Calculated properties

Within RPBE, W at the (11-21)[1-100] symmetric tilt grain boundary in hcp Ru (1.19 solute atoms per nm²) (remark: the same calculation in r2SCAN missed its lab check) is found to have a segregation energy at the most stable site, relative to the most stable site in bulk Ru (negative = bound) of -0.15 eV.